{"compound": "Ba2O6TaY", "space_group": "No. 123", "method": "MACE-MPA-0+D3(BJ) (machine-learned potential)", "remark": "without LO-TO splitting", "top optical phonon [cm⁻¹]": 789}